First-principles data

amorphous InGaZnO4 (cooled at 270 K/ps), O atom (neighbours Ga at 1.82 Å (which has 3 O), Ga at 1.84 Å (4 O), Zn at 1.99 Å (4 O); 3.02 Å from the defect) at an O vacancy (charge +1; the missing O was bonded to 1 In, 1 Ga and 1 Zn; nearest metals Zn at 1.7 Å, Ga at 2.1 Å, In at 2.5 Å, Ga at 3.2 Å and Ga at 3.5 Å) by LAK on r2SCAN geometries (remark: a learned potential made the glass; this form is never the stable one in HSE06) -> atomic s spin population ρ<sub>s</sub> in the PAW sphere 0.003 electrons, p contribution to the atom's net spin in its projector augmented-wave (PAW) sphere 0.057 electrons
non-crystalline Ga<sub>2</sub>O<sub>3</sub>, O atom (neighbours Ga at 1.93 Å (which has 5 O), Ga at 1.97 Å (4 O), Ga at 1.99 Å (5 O); 2.79 Å from the defect) at an O vacancy (charge +1; the missing O was bonded to 3 Ga; nearest metals Ga at 1.7 Å, Ga at 1.9 Å, Ga at 2.5 Å, Ga at 3.0 Å and Ga at 3.5 Å) by LAK on r2SCAN geometries (remark: a learned potential made the glass; this form is never the stable one in HSE06) -> atomic s spin population ρ<sub>s</sub> in the PAW sphere 0.005 electrons, p contribution to the atom's net spin in its projector augmented-wave (PAW) sphere 0.053 electrons
amorphous gallium zinc oxide with an atomic Ga:Zn ratio of 5:1, Ga atom (neighbours O at 1.83, 1.84, 1.86 and 1.88 Å; nearest metal Zn at 2.93 Å; 4.13 Å from the defect) at an O vacancy (charge +1; the missing O was bonded to 2 Ga and 1 Zn; nearest metals Ga at 1.6 Å, Zn at 2.0 Å, Ga at 2.5 Å, Ga at 2.8 Å and Ga at 3.2 Å) by LAK on r2SCAN geometries (remark: a learned potential made the glass; this form is never the stable one in HSE06) -> atomic s spin population ρ<sub>s</sub> in the PAW sphere 0.003 electrons, p contribution to the atom's net spin in its projector augmented-wave (PAW) sphere 0.003 electrons, d-orbital spin population in the atom's PAW sphere 0.001 electrons
amorphous In-Ga-Zn oxide (In:Ga:Zn = 1:3:6), In atom (neighbours O at 2.05, 2.12, 2.15, 2.25 and 2.27 Å; nearest metal Zn at 3.01 Å; 2.6 Å from the defect) at an O vacancy (charge +1; the missing O was bonded to 3 In and 1 Zn; nearest metals In at 2.3 Å, Zn at 2.5 Å, In at 2.5 Å, In at 2.6 Å and In at 3.0 Å) by LAK on r2SCAN geometries (remark: a learned potential made the glass; it may ionize in a larger cell; this form is never the stable one in HSE06) -> atomic s spin population ρ<sub>s</sub> in the PAW sphere 0.011 electrons, p contribution to the atom's net spin in its projector augmented-wave (PAW) sphere 0.002 electrons, d-orbital spin population in the atom's PAW sphere 0.002 electrons